DFT results

[LDA] Na4BrCl3 (Pm-3m): energy of mixing from NaCl and NaBr in the Fm-3m structure = 11.23 meV/atom